According to rev-vdW-DF2, tetragonal Pb2OS (P-4m2) has a volume of 22.7 Å³ per atom. At the LDA level, tetragonal InAg (P4/mmm) shows a density of states within about 0.2 eV of the Fermi level of 0.335 states/eV per atom and a mean Fermi velocity of 11.69 10⁵ m/s. According to PBE, monoclinic Sn2Ga7Mn2Mg (C2/c) has a net magnetic moment of 0.00 μB per atom. At the AM05 level, TiTaRu2 (P4/mmm) shows a volume of 14.7 Å³ per atom. According to r²SCAN, LiScSe2 (Imma) has a hole mass (harmonic mean over directions) of 0.402 m_e. At the MACE-MPA-0 (machine-learned potential) level, tetragonal TiZrSn2O6 (P4mm) (remark: doubtful: it relaxed to a cell whose proportions differ from the given one's by over 8%) shows a formation energy of -2.48 eV per atom. At the PBEsol level, monoclinic ZnCdMg2S4 (Pm) ((010) biaxial strain, ε = +0.75%) shows a volume of 22.4 Å³ per atom. According to PBE, Ta3C2Si (P63/mmc) (-1.5% biaxial strain in the (0001) plane, other dimensions held) has a density of states within about 0.4 eV of the Fermi level of 0.428 states/eV per atom. At the SCAN level, orthorhombic Zr3NbSi4 (Pmmm) (remark: doubtful: it includes the strain energy of another functional's geometry) shows a formation energy of -0.50 eV per atom. At the PBE level, ω-hafnium shows a density of states within about 0.2 eV of the Fermi level of 0.816 states/eV per atom and a mean Fermi velocity of 3.312 10⁵ m/s. At the rigid-ion Morse (force field) level, spinel cobalt chromite (Fd-3m) ((001) biaxial strain, ε_∥ = -2.4%, ε_⊥ = 0) shows an energy relative to the unstrained cell of 15.84 meV/atom and a mean in-plane stress, positive in tension of -10.58 GPa. At the PBE level, trigonal Zn2SSe (P3m1) shows a mean electron effective mass of 0.14 electron masses. According to PBEsol, Ga7AlBi8 (P-4m2) (remark: doubtful) has a density of states within about 0.4 eV of the Fermi level of 0.113 states/eV per atom. At the PBEsol level, Pt2Co21B6 (Fm-3m) shows a density of states within about 0.4 eV of the Fermi level of 1.158 states/eV per atom, a spin polarisation near the Fermi level of -52.99 % and a largest spin moment on one atom of 1.715 μB. According to PBEsol, an ultrathin sheet of SnS2 (tin disulfide) has a mean distance to the nearest neighbour of 2.412 Å, a height between the outermost atoms of 3.077 Å, a lattice constant a of 3.715 Å and a mean distance from the Sn site to its 4 nearest neighbours of 2.412 Å. According to PBE, monoclinic Ge2Bi2Te5 (Cm) ((010) biaxial strain, ε = +2%) has an energy relative to the unstrained cell of 3.708 meV/atom and a mean in-plane stress, positive in tension of 0.904 GPa. According to optB88-vdW, rhombohedral LiInH2F2 (R3m) (under an applied pressure of 2 GPa) has a mean electron effective mass of 0.52 electron masses. At the SevenNet-l3i5 (machine-learned potential) level, WC-type vanadium nitride (+3% strain along the [1-100] axis, no transverse cell relaxation) shows an energy relative to the unstrained cell of 13.50 meV/atom and a uniaxial stress, positive in tension of 16.30 GPa. According to r²SCAN, orthorhombic InBNP (Pmm2) has a density of states within about 0.2 eV of the Fermi level of 0.219 states/eV per atom. According to PBE+U, tetragonal Bi2LuO4Cl (P4/mmm) has a mean electron effective mass of 0.27 electron masses. At the r²SCAN level, tetragonal PdMo2Ru (P4/mmm) shows a calculated band gap of 0.00 eV. According to PBEsol, trigonal Si2CGe (P3m1) has a volume of 15.1 Å³ per atom. At the vdW-DF-C09 level, orthorhombic NbTa2CN2 (Imm2) ((001) biaxial strain, ε = -1%) shows a density of states within about 0.4 eV of the Fermi level of 0.237 states/eV per atom. At the PBE+D3(BJ) level, rhombohedral Al5Sb4As (R3m) shows a hole mass (harmonic mean over directions) of 0.193 m_e. According to rSCAN, an ultrathin sheet of Ga2Te2ClI (isotropic in-plane strain of +3%) has a calculated smallest direct gap of 2.011 eV. At the rigid-ion Morse (force field) level, tetragonal barium titanate ((100) biaxial strain, ε = -1%) (remark: doubtful) shows an energy relative to the unstrained cell of 1.718 meV/atom and a mean in-plane stress, positive in tension of -2.177 GPa. At the r²SCAN level, monoclinic TiZrGeSi3 (C2) shows a density of states within about 0.2 eV of the Fermi level of 0.335 states/eV per atom. According to PET-OMat-S (machine-learned potential), orthorhombic CrWNb2N4 (Amm2) has a volume of 10.3 Å³ per atom. At the PBE+D3(BJ) level, trigonal Sn3TiS5Se3 (P3m1) (-2.4% axial strain in the [1-100] direction) (remark: doubtful: the gap is so narrow that the bands may be crossed or inverted) shows a calculated band gap of 0.14 eV. At the LDA level, HfNbN2 (Cm) shows a calculated band gap of 0.00 eV. At the PBE level, orthorhombic NiCoGeSi (Pmc2_1) ((100) biaxial strain, ε = -0.75%) shows a longest distance from Si to its first shell of neighbours of 2.745 Å and a strain normal to the (100) plane of 1.328 %. At the rigid-ion Morse (force field) level, monoclinic ZnMg5O6 (P2/m) (-1.2% axial strain in the [001] direction) shows a volume of 9.4 Å³ per atom.